Simulation summary

(-111) facet of monoclinic HfO2 hydroxylated to 2.3 terminal and 2.3 bridging OH sites per nm², band of the torsion of OH bonded to Hf (one mode per cell) at the reacting site before the step O-H* + ZnEt2 → O-ZnEt* + C2H6, cell covering 1.3 square nanometres; r2SCAN+rVV10 (remark: such values missed their lab check in r2SCAN+rVV10); vibrational frequency in the harmonic approximation: 534 cm-1; harmonic wavenumber with deuterium substituted for hydrogen: 403 cm-1
Si(110), with one H on each top Si atom, after adsorbing 2.4 HCl per nm², 1.25 nm² cell; r2SCAN+rVV10 (remark: a rebuilt layer, which a real surface needn't reach; from a provisional projection); ICOHP(H-Si), mean for added H bonded to 1 Si: -6.08 eV; mean H-Si bond order (ICOBI) for added H bonded to 1 Si: 0.94
amorphous InGaZnO4 (cooled at 270 K/ps), O atom (bonded to 1 In and 3 Zn; 2.48 Å from the defect) at an O vacancy (charge +2; the missing O was bonded to 2 In and 1 Zn; nearest metals Zn at 2.0 Å, In at 2.5 Å, In at 2.6 Å, Zn at 2.8 Å and Zn at 3.0 Å); LAK on r2SCAN geometries (remark: such values missed their lab check; a learned potential made the glass; includes a lasting rearrangement of the glass; the sign means little, as η is near 1); ¹⁷O quadrupole coupling constant (C_Q): 2.50 MHz
the gas-phase dissociative electron attachment e⁻ + SnHMe2 → SnHMe⁻ + CH3; r2SCAN-D4//ωB97X-D3(BJ) (remark: not checked against measurements); 0 K thermochemical limit for the reaction: 0.57 eV
gaseous BMe(AsH3), name: (arsine)(methyl)boron; PBE0-D3(BJ)//ωB97X-D3(BJ) (remark: a ground state's spin is unsure); singlet–triplet electronic energy gap (ET − ES): -0.04 eV
reaction NiCp(NO)(g) + 3 H2(g) → Ni(s) + CpH(g) + NH3(g) + H2O(g); ωB97M(2) with measured sublimation enthalpies (remark: the same calculation in ωB97M-V missed its lab check); ΔrH(298 K): -2.67 eV
Nb (niobium metal) (Im-3m), oxygen in an interstitial position; RPBE + defect scattering theory; residual resistivity increase per at.% of defects, dilute limit: 4.58 μΩ cm per at.%
rock salt GaN with Sc on 16.7% of the cation sites, stress-free, one quasi-random Ga40Sc8N48 cell; r2SCAN+rVV10; mean atomic charge of Ga from Bader analysis: 1.73 e; mean atomic charge of Sc from Bader analysis: 1.93 e; mean atomic charge of N from Bader analysis: -1.76 e
the reaction Al(acac)Cl* → Al(acac)* + Cl* on Al/Co-terminated CoAl(110), acac: acetylacetonate; RPBE//rev-vdW-DF2 (remark: this method puts whole depositions too far uphill; the program warned about an electronic state); energy change of the surface reaction, each species adsorbed on its own: -0.71 eV
decomposition CH2CHCH2* → CH2CHCH* + H* over Si-terminated IrSi(011), indexed with b < a < c; rev-vdW-DF2 (remark: not checked against measurements); energy change of the surface reaction, each species adsorbed on its own: 0.15 eV
gaseous MgF(NH2), name: amidofluoromagnesium; r2SCAN-D4//ωB97X-D3(BJ) (remark: not checked against measurements); vertical ionization potential: 9.10 eV; adiabatic ionisation energy: 8.82 eV; vertical electron affinity (VEA): 0.21 eV; adiabatic electron affinity Eea: 0.55 eV; vertical photodetachment energy of the anion: 1.11 eV
N(CH3)2* on Ru(0001); r2SCAN+rVV10//rev-vdW-DF2 (remark: the same calculation in rev-vdW-DF2 missed its lab check); formation energy w.r.t. CH4(g) + NH3(g) + H2(g): 0.95 eV
bare Cu(111) slab, inhibitor layer of trichloro(propyl)silane (bound by Si(nPr)Cl3 → SiC3H7Cl2* + Cl*), cell footprint 1.48 nm²; rev-vdW-DF2//r2SCAN+rVV10 (remark: r2SCAN+rVV10 missed its lab check on layers' densities and losses); saturation packing density, limited by available sites or by a loss of over 0.5 eV in energy gain relative to the first molecule: 2.0 molecules per nm²
loss of one H atom from adsorbed CH3NH to the W(110) surface, leaving CH2NH* and H*; harmonic transition-state theory on optB88-vdW//rev-vdW-DF2 (remark: the same calculation in rev-vdW-DF2 missed its lab check on barriers); log10 of the forward rate coefficient in s⁻¹ at 200 °C: 6.3; log10 of the forward rate coefficient in s⁻¹ at 300 °C: 7.4; log10 of the forward rate coefficient in s⁻¹ at 400 °C: 8.2; log10 of the reverse rate constant in s⁻¹ at 300 °C, per site at unit coverages: 1.8
β-Si3N4(0001) with 6.0 NH2 and 6.0 NH per nm², surface N atom (bonded to H and Si, and to Si of the adsorbate; accepting an H bond from N, donating an H bond to N; level with the adsorbate-free surface's top heavy atom) beside the adsorbed product of the step N-H* + Si(nPr)(OMe)3 → N-Si(nPr)(OMe)2* + MeOH, coverage 0.67 per nm²; r2SCAN ΔSCF on r2SCAN+rVV10 geometries (remark: its lab check passed, but had no case like this; the product may have lower forms); N 1s core-electron binding energy (CEBE) from the adsorbate-free substrate's vacuum level on a scale anchored to one measured line: 401.39 eV; binding energy offset of the nitrogen 1s photoemission peak from the substrate's own peak: 0.97 eV; initial-state N 1s chemical shift referenced to the substrate signal: 0.52 eV; N 1s XPS shift due to final-state effects, measured from the substrate's own peak: 0.45 eV
amorphous 3:1:1 indium-gallium-zinc oxide, In atom (bonded to 5 O; to 6 O without the defect; 3.87 Å from the defect) at an O vacancy (charge 0; the missing O was bonded to 3 In; nearest metals In at 1.7 Å, In at 2.0 Å, In at 2.6 Å, Zn at 3.3 Å and In at 3.6 Å); r2SCAN (remark: such values missed their lab check, which had only other elements; a learned potential made the glass); ¹¹⁵In NQCC (C_Q): -349 MHz; η (EFG): 0.49
bare MgO(100), Si atom (in C3H9Si; bonded to 3 C, and to O of the surface) of the adsorbed product of the step SiMe3(NMe2) → SiMe3* + NMe2*, coverage 0.71 per nm²; PBEsol ΔSCF on r2SCAN+rVV10 geometries (remark: its lab check passed, but had no case like this; the product may have lower forms); Si 2p3/2 core-electron binding energy (CEBE) from the adsorbate-free substrate's vacuum level on a scale anchored to one measured line: 105.27 eV
gaseous WOF4(NHMe2)⁺, doublet, in loosely held pieces, cation of: (dimethylamine)tetrafluorooxotungsten; ωB97X-D3(BJ); zero-point vibrational energy: 2.847 eV
non-polar orthorhombic (Pbcn) HfO2 with Mg on 3.12% of the cation sites and compensating vacancies on 1.56% of the O sites, clamped to the polar phase's (001) plane at -3% biaxial strain, in its own lowest orientation, one quasi-random Hf31MgO63 cell; r2SCAN+rVV10; mean atomic charge of Mg from Bader analysis: 1.76 e; mean atomic charge of Hf from Bader analysis: 2.73 e; mean atomic charge of O from Bader analysis: -1.37 e
Mo(110) with one threefold-site O atom per two top-layer Mo atoms (2×1 periodicity), F atom (bonded to Si, and to Mo of the surface) of intact adsorbed SiF4, θ = 0.89 nm⁻²; PBEsol ΔSCF on r2SCAN+rVV10 geometries (remark: its lab check passed, but had no case like this; partly dissociated, with a bond stretched by over 18%; at best metastable, as a reacted form is lower); F 1s binding energy (referenced to the Fermi level, calibrated to one measured line): 684.57 eV
amorphous In-Ga-Zn oxide (In:Ga:Zn = 1:1:4), Ga atom (bonded to 4 O; 3.53 Å from the defect) at interstitial H (charge +1; as a hydroxyl; nearest metals Ga at 2.4 Å, Zn at 2.6 Å, In at 2.6 Å, Ga at 3.1 Å and Ga at 3.5 Å); r2SCAN (remark: not checked against measurements; a learned potential made the glass; without the cell's charged background, about 0.2 eV higher per unit of positive charge; with the core hole its sign may differ); Ga 1s binding energy shift without final-state effects, relative to the Ga average in the defect-free film: -0.08 eV; change in the atom's initial-state Ga 1s binding energy on introducing the defect: 0.15 eV
product-side complex on the gas-phase ligand-exchange pathway from PtCl2(CO)2 + AlI3 to PtClI(CO)2 + AlClI2, total electron spin 0; ωB97X-D3(BJ); r_Pt–Cl (bond cleaved in the reaction): 5.30 angstrom; Mayer bond order for the platinum–chlorine bond that undergoes cleavage in the reaction: 0.00; r_Al–I (bond cleaved in the reaction): 5.58 angstrom; Mayer bond order for the aluminum–iodine bond that undergoes cleavage in the reaction: 0.00; r_Pt–I (bond formed during the reaction): 2.56 angstrom; Mayer bond order of the Pt–I bond formed in the reaction: 0.86
InAs (indium(III) arsenide) (F-43m), extrinsic stacking fault (ESF) on (111), repeat distance 56 Å; TASK on r2SCAN geometries (remark: not checked against measurements; a shift away from the gap comes only from the repetition); calculated band-gap shrinkage: -0.005 eV; valence band maximum relative to that of the perfect crystal: 0.007 eV; conduction-band-edge shift with respect to the defect-free crystal, ΔE_CBM: 0.012 eV
outward diffusion of H at the Si-terminated tetragonal WSi2(112) surface, 1.2 H atoms/nm², from its most stable site 2.15 to 4.3 Å deep to that up to 2.15 Å deep, no tunneling; rev-vdW-DF2 + harmonic transition-state theory (remark: not checked against measurements); log10 of the rate coefficient in 1/s at 200 °C: 12.7; log10 of the rate coefficient in 1/s at 300 °C: 12.8; log10 of the rate coefficient in 1/s at 400 °C: 12.9